{"compound": "wurtzite ZnO", "space_group": "P63mc", "system": "C on O's site", "method": "HSE06", "remark": "the host's gap may be too narrow", "(+3/+4) CTL above the VBM [eV]": 0.76, "(+3/+4) CTL below the CBM [eV]": 1.78, "(0/+3) CTL above the VBM [eV]": 1.42, "(0/+3) CTL below the CBM [eV]": 1.13, "(-1/0) CTL above the VBM [eV]": 2.19, "(-1/0) CTL below the CBM [eV]": 0.35}
{"compound": "Ti interstitial impurity inside a free-standing trigonal-prismatic (2H) WS2 monolayer", "method": "rev-vdW-DF2", "remark": "the same atoms are lower as another defect; such values missed their lab check", "(0/+1) CTL above the VBM [eV]": 0.12, "(0/+1) CTL below the CBM [eV]": 1.74, "Fermi-level position of the +1/0 charge-state transition, with the vacuum level as zero [eV]": -5.81, "(-1/0) CTL above the VBM [eV]": 1.34, "(-1/0) CTL below the CBM [eV]": 0.52, "Fermi-level position of the 0/-1 charge-state transition, with the vacuum level as zero [eV]": -4.59}
{"compound": "O on As's site in free-standing monolayer arsenene (buckled honeycomb)", "method": "r²SCAN+rVV10", "remark": "such values missed their lab check", "(0/+1) CTL above the VBM [eV]": -0.13, "(0/+1) CTL below the CBM [eV]": 2.05, "Fermi-level position of the +1/0 charge-state transition, with the vacuum level as zero [eV]": -5.80, "(-1/0) CTL above the VBM [eV]": 1.54, "(-1/0) CTL below the CBM [eV]": 0.38, "Fermi-level position of the 0/-1 charge-state transition, with the vacuum level as zero [eV]": -4.13}
{"compound": "V_Pt in free-standing monolayer 1T-PtS2", "method": "r²SCAN+rVV10", "remark": "an unsure charge correction; such values missed their lab check", "(-2/-1) CTL above the VBM [eV]": 2.63, "(-2/-1) CTL below the CBM [eV]": -0.57, "Fermi-level position of the -1/-2 charge-state transition, with the vacuum level as zero [eV]": -4.05}
{"compound": "cubic GaP", "system": "tantalum atom occupying a gallium lattice site (TaGa)", "method": "DD-RSH-CAM", "remark": "spin-orbit coupling matters here, and is left out; less sure for a partly filled d or f shell", "(+1/+2) CTL above the VBM [eV]": 0.34, "(+1/+2) CTL below the CBM [eV]": 1.97, "(0/+1) CTL above the VBM [eV]": 0.86, "(0/+1) CTL below the CBM [eV]": 1.45, "(-1/0) CTL above the VBM [eV]": 2.14, "(-1/0) CTL below the CBM [eV]": 0.17}
{"compound": "β-Si3N4", "system": "palladium atom occupying a silicon lattice site (PdSi), net spin 2 μB at charge -2 and 1 μB at charge -3", "method": "HISS", "remark": "this method missed its lab check", "(-3/-2) CTL above the VBM [eV]": 4.75, "(-3/-2) CTL below the CBM [eV]": 1.88}
{"compound": "α-Al2O3", "space_group": "R-3c, no. 167", "system": "ruthenium interstitial (Ru_i), net spin 2 μB at charge +4 and 1 μB at charge +3", "method": "r²SCAN", "remark": "the same atoms are lower as another defect; it has rearranged away from the named sites; an unsure charge correction; this method missed its lab check", "(+3/+4) CTL above the VBM [eV]": 0.46, "(+3/+4) CTL below the CBM [eV]": 6.69}
{"compound": "h-BN", "space_group": "P63/mmc, no. 194", "system": "lithium interstitial (Li_i)", "method": "HSE06", "remark": "a lower state may be missing; the host's gap may be too narrow; this method missed its lab check", "(0/+1) CTL above the VBM [eV]": 5.23, "(0/+1) CTL below the CBM [eV]": 0.29}
{"compound": "monoclinic Ga2O3", "system": "fluorine atom occupying an oxygen lattice site (FO), on the 4i site with 3 Ga neighbours at a mean 1.91 Å", "method": "DD-RSH-CAM + a hydrogenic model with r²SCAN's band mass", "remark": "the host's gap may be too wide; this method missed its lab check", "(0/+1) CTL above the VBM [eV]": 5.72, "(0/+1) CTL below the CBM [eV]": 0.03}
{"compound": "cubic ZnTe", "system": "iodine atom occupying a tellurium lattice site (ITe)", "method": "G0W0 from r²SCAN + r²SCAN+rVV10 relaxation energies", "remark": "spin-orbit coupling matters here, and is left out; not converged with the cell's size; not checked against measurements", "(-1/+1) CTL above the VBM [eV]": 2.36}
{"compound": "SH on Te's site in free-standing monolayer 2H-MoTe2", "method": "HSE06", "remark": "such values missed their lab check", "(0/+1) CTL above the VBM [eV]": 0.81, "(0/+1) CTL below the CBM [eV]": 0.76, "Fermi-level position of the +1/0 charge-state transition, with the vacuum level as zero [eV]": -4.41, "(-1/0) CTL above the VBM [eV]": 1.34, "(-1/0) CTL below the CBM [eV]": 0.23, "Fermi-level position of the 0/-1 charge-state transition, with the vacuum level as zero [eV]": -3.88}
{"compound": "Hf1 O4 Si1", "space_group": "I41/amd, no. 141", "system": "yttrium atom occupying a hafnium lattice site (YHf)", "method": "r²SCAN with HSE06 band edges + a polaron self-interaction correction", "remark": "less sure for a partly filled d or f shell; the host's gap may be too narrow; this method missed its lab check", "(-1/0) CTL above the VBM [eV]": 0.86, "(-1/0) CTL below the CBM [eV]": 6.38}
{"compound": "an adatom of O on free-standing monolayer ZrNCl (β)", "method": "rev-vdW-DF2", "remark": "the same atoms are lower as another defect; such values missed their lab check", "(-2/0) CTL above the VBM [eV]": 2.04, "(-2/0) CTL below the CBM [eV]": -0.12, "Fermi-level position of the 0/-2 charge-state transition, with the vacuum level as zero [eV]": -4.84}
{"compound": "N on O's site in amorphous In-Ga-Zn oxide (In:Ga:Zn = 1:1:2)", "system": "at an O site originally bonded to Zn at 1.98 Å, In at 2.11 Å, Zn at 2.13 Å, In at 2.21 Å", "method": "HSE06 (relaxed in HSE06)", "remark": "a learned potential made the glass; not checked against measurements, and a related check on crystals missed; one site in one model", "(-1/+1) CTL above the VBM [eV]": 1.55}
{"compound": "trigonal YOF", "system": "ruthenium interstitial (Ru_i)", "method": "DD-RSH-CAM", "remark": "a lower state may be missing; less sure for a partly filled d or f shell; the host's gap may be too wide; this method missed its lab check", "(-2/0) CTL above the VBM [eV]": 7.23, "(-2/0) CTL below the CBM [eV]": 1.29}
{"compound": "m-HfO2", "system": "complex formed by the nitrogen interstitial and a titanium atom occupying a hafnium lattice site (N_i–Ti_Hf), in its lowest form at each charge", "method": "HSE06", "remark": "not checked against measurements", "(-1/+1) CTL above the VBM [eV]": 2.66, "pressure coefficient of ε(+1/-1) − E_V [meV/GPa]": 18, "pressure coefficient of the depth of the (+1/-1) charge transition level below the conduction band edge [meV/GPa]": -18}
{"compound": "molybdenite (MoS2)", "space_group": "P63/mmc, no. 194", "system": "cobalt interstitial (Co_i)", "method": "r²SCAN+rVV10 with HSE06 band edges", "remark": "a lower state may be missing; less sure for a partly filled d or f shell", "(0/+1) CTL above the VBM [eV]": 0.61, "(0/+1) CTL below the CBM [eV]": 0.87, "(-1/0) CTL above the VBM [eV]": 0.87, "(-1/0) CTL below the CBM [eV]": 0.61}
{"compound": "zinc-blende CdS", "space_group": "F-43m", "system": "Si on S's site", "method": "HSE06", "(+2/+4) CTL above the VBM [eV]": 0.91, "(+2/+4) CTL below the CBM [eV]": 1.20, "(0/+2) CTL above the VBM [eV]": 1.26, "(0/+2) CTL below the CBM [eV]": 0.84, "(-1/0) CTL above the VBM [eV]": 1.66, "(-1/0) CTL below the CBM [eV]": 0.45}
{"compound": "free-standing GaSe monolayer with C at the Se site", "method": "r²SCAN+rVV10 + spin-orbit coupling", "remark": "such values missed their lab check", "(+1/+2) CTL above the VBM [eV]": -0.76, "(+1/+2) CTL below the CBM [eV]": 3.33, "Fermi-level position of the +2/+1 charge-state transition, with the vacuum level as zero [eV]": -6.82, "(0/+1) CTL above the VBM [eV]": -0.17, "(0/+1) CTL below the CBM [eV]": 2.73, "Fermi-level position of the +1/0 charge-state transition, with the vacuum level as zero [eV]": -6.22}
{"compound": "alpha-quartz SiO2", "space_group": "P3221, no. 154", "system": "palladium atom occupying a silicon lattice site (PdSi), net spin 1 μB at charge -1 and 0 μB at charge -2, in a metastable form at charge -1", "method": "HISS", "remark": "a lower state was found; this method missed its lab check", "(-2/-1) CTL above the VBM [eV]": 5.54, "(-2/-1) CTL below the CBM [eV]": 3.43}
{"compound": "free-standing SnO monolayer with N at the O site", "method": "rev-vdW-DF2", "remark": "an unsure charge correction; such values missed their lab check", "(-2/-1) CTL above the VBM [eV]": 3.96, "(-2/-1) CTL below the CBM [eV]": -0.91, "Fermi-level position of the -1/-2 charge-state transition, with the vacuum level as zero [eV]": -1.62}
{"compound": "YAG (Y3Al5O12)", "system": "molybdenum atom occupying an yttrium lattice site (MoY)", "method": "DD-RSH-CAM", "remark": "less sure for a partly filled d or f shell; the host's gap may be too wide", "(-1/0) CTL above the VBM [eV]": 6.21, "(-1/0) CTL below the CBM [eV]": 1.88}
{"compound": "free-standing InSe monolayer with As at the Se site", "method": "r²SCAN+rVV10 + spin-orbit coupling", "remark": "such values missed their lab check", "(0/+1) CTL above the VBM [eV]": -0.11, "(0/+1) CTL below the CBM [eV]": 2.16, "Fermi-level position of the +1/0 charge-state transition, with the vacuum level as zero [eV]": -6.35, "(-1/0) CTL above the VBM [eV]": 0.90, "(-1/0) CTL below the CBM [eV]": 1.15, "Fermi-level position of the 0/-1 charge-state transition, with the vacuum level as zero [eV]": -5.34}
{"compound": "ordered Hf0.5Zr0.5O2", "space_group": "Cmmm, no. 65", "system": "indium atom occupying a zirconium lattice site (InZr)", "method": "DD-RSH-CAM", "remark": "a lower state may be missing; the carriers may be the host's own; a charge may not be stable; this method missed its lab check", "(0/+1) CTL above the VBM [eV]": 0.72, "(0/+1) CTL below the CBM [eV]": 5.74}
{"compound": "α-GeSe", "space_group": "Pnma, no. 62", "system": "tantalum atom occupying a germanium lattice site (TaGe)", "method": "r²SCAN+rVV10 with HSE06 band edges", "remark": "spin-orbit coupling matters here, and is left out; less sure for a partly filled d or f shell", "(+1/+3) CTL above the VBM [eV]": 0.38, "(+1/+3) CTL below the CBM [eV]": 0.98, "(0/+1) CTL above the VBM [eV]": 0.56, "(0/+1) CTL below the CBM [eV]": 0.80, "(-1/0) CTL above the VBM [eV]": 0.97, "(-1/0) CTL below the CBM [eV]": 0.39}
{"compound": "isolated S adatom on an unsupported 1T-SnS2 monolayer", "method": "HSE06", "remark": "one charge is never the lowest in HSE06 (negative U); such values missed their lab check", "(+1/+2) CTL above the VBM [eV]": 0.79, "(+1/+2) CTL below the CBM [eV]": 1.74, "Fermi-level position of the +2/+1 charge-state transition, with the vacuum level as zero [eV]": -6.66, "(0/+1) CTL above the VBM [eV]": 0.68, "(0/+1) CTL below the CBM [eV]": 1.85, "Fermi-level position of the +1/0 charge-state transition, with the vacuum level as zero [eV]": -6.77}
{"compound": "an extra Rh atom in amorphous HfSiO4", "system": "mean over cells' lowest sites", "method": "HSE06 on r²SCAN geometries", "remark": "not checked against measurements; a learned potential made the glass", "(+2/+3) CTL above the VBM [eV]": 1.38, "(+1/+2) CTL above the VBM [eV]": 2.64, "(0/+1) CTL above the VBM [eV]": 3.61, "(-1/0) CTL above the VBM [eV]": 3.93}
{"compound": "C40 MoSi2", "system": "hydrogen atom occupying a silicon lattice site (HSi)", "method": "r²SCAN with HSE06 band edges + a hydrogenic model with r²SCAN's band mass", "remark": "an unsure finite-size correction; a less sure level; this method missed its lab check", "(-2/-1) CTL above the VBM [eV]": 0.01, "(-2/-1) CTL below the CBM [eV]": 0.53, "(-3/-2) CTL above the VBM [eV]": 0.02, "(-3/-2) CTL below the CBM [eV]": 0.52}
{"compound": "monoclinic ZrO2", "system": "arsenic interstitial (As_i)", "method": "G0W0 from r²SCAN + r²SCAN relaxation energies", "remark": "a lower state may be missing; the host's gap may be too narrow; not converged with the cell's size; not checked against measurements", "(-3/-1) CTL above the VBM [eV]": 4.33}
{"compound": "Ti_ad on free-standing monolayer PdSe2 (pentagonal)", "method": "HSE06", "remark": "such values missed their lab check", "(0/+1) CTL above the VBM [eV]": 0.61, "(0/+1) CTL below the CBM [eV]": 1.60, "Fermi-level position of the +1/0 charge-state transition, with the vacuum level as zero [eV]": -5.37, "(-1/0) CTL above the VBM [eV]": 1.61, "(-1/0) CTL below the CBM [eV]": 0.60, "Fermi-level position of the 0/-1 charge-state transition, with the vacuum level as zero [eV]": -4.37}
{"compound": "4H-SiC", "system": "complex formed by the oxygen interstitial and a phosphorus atom occupying a silicon lattice site (O_i–P_Si), in its lowest form at each charge", "method": "r²SCAN", "remark": "not checked against measurements", "(-1/+1) CTL above the VBM [eV]": 1.82, "pressure coefficient of ε(+1/-1) − E_V [meV/GPa]": 0, "pressure coefficient of the depth of the (+1/-1) charge transition level below the conduction band edge [meV/GPa]": 2}
{"compound": "cubic GaAs", "system": "rhenium atom occupying a gallium lattice site (ReGa), net spin 1 μB at charge +1 and 0 μB at charge 0", "method": "DD-r²SCAN", "(0/+1) CTL above the VBM [eV]": 0.30, "(0/+1) CTL below the CBM [eV]": 1.04}